[DFT (r2SCAN)] WMo₂Si₆ (C222), +3% biaxial strain in the (010) plane: energy relative to the unstrained cell = 36.56 meV/atom, mean in-plane stress, positive in tension = 14.05 GPa
[DFT (PBEsol)] Hf₃TiS₈, 2D sheet, -1% biaxial strain in its plane: energy relative to the unstrained cell = 2.284 meV/atom, mean in-plane stress, positive in tension = -1.031 N/m
[SevenNet-l3i5 (machine-learned potential)] Ba₄SbNbS₈ (C2/m), -2.4% uniaxial strain along [010]: energy relative to the unstrained cell = 3.426 meV/atom, uniaxial stress, positive in tension = -1.723 GPa
[DFT (PBE)] wurtzite CdS (P6₃mc), +1.5% biaxial strain in the (0001) plane: energy relative to the unstrained cell = 3.229 meV/atom, mean in-plane stress, positive in tension = 1.280 GPa